[ωB97M-V/SMD//B3LYP-D4] the first transition state in the aqueous cleavage of the Ga-As bond of Ga(OH)2(H2O)-AsH2 (a cluster model of GaAs) by H3PO4, no further explicit waters, etchant at 1 mol/L, a path on which the metal first binds the new group; at this point: Ga-O forms: Ga-As Wiberg bond order (bond to the leaving group) = 1.01, IAO-derived charge of the gallium center = 1.06 e, q_IAO(leaving As) = -0.06 e, Ga-O Wiberg bond order (forming bond) = 0.12
[ωB97M-V/SMD//B3LYP-D4] second transition state in the aqueous cleavage of the Ga-As bond of Ga(OH)2(H2O)-AsH2 (a cluster model of GaAs) by acid hydrolysis with H3O⁺, 6 further explicit waters, etchant at 1 mol/L, hydrolysis; at this point: Ga-As breaks: Ga-As Wiberg bond order (bond to the leaving group) = 0.25, IAO-derived charge of the gallium center = 1.31 e, q_IAO(leaving As) = 0.21 e
[ωB97M-V/SMD//B3LYP-D4] second transition state in the aqueous oxidation of the Ga-As bond of Ga(OH)2(H2O)-AsH2 (a cluster model of GaAs) by H2O2, 2 further explicit waters, etchant at 1 mol/L, multistep oxidation; at this point: Ga-O forms and Ga-As breaks: Ga-As Wiberg bond order (bond to the leaving group) = 0.60, IAO-derived charge of the gallium center = 1.17 e, q_IAO(leaving As) = 0.83 e, Ga-O Wiberg bond order (forming bond) = 0.11
[ωB97M-V/SMD//B3LYP-D4] first transition state in the aqueous oxidation of the Ga-As bond of Ga(OH)2(H2O)-AsH2 (a cluster model of GaAs) by H2O2, 1 further explicit water, etchant at 1 mol/L, multistep oxidation; at this point: As-O forms, O-O breaks and 2 H transfers (remark: probably too high, as this functional overestimates saddles with a long O-O bond): Ga-As Wiberg bond order (bond to the leaving group) = 0.87, IAO-derived charge of the gallium center = 1.12 e, q_IAO(leaving As) = 0.02 e
[ωB97M-V/SMD//B3LYP-D4] first transition state in the aqueous cleavage of the Ga-As bond of Ga(OH)2(H2O)-AsH2 (a cluster model of GaAs) by acid hydrolysis with H3O⁺, 6 further explicit waters, etchant at 1 mol/L, hydrolysis; at this point: 3 H transfers: Ga-As Wiberg bond order (bond to the leaving group) = 0.85, IAO-derived charge of the gallium center = 1.15 e, q_IAO(leaving As) = 0.15 e
[ωB97M-V/SMD//B3LYP-D4] intermediate formed during Ga–As scission of Ga(OH)2(H2O)-AsH2 (GaAs model cluster) by OH⁻ in water, no further explicit waters, etchant at 1 mol/L, hydrolysis; at this point: with the bond broken and no new group other than water on the metal: Ga-As Wiberg bond order (bond to the leaving group) = 0.04, IAO-derived charge of the gallium center = 1.36 e, q_IAO(leaving As) = -0.60 e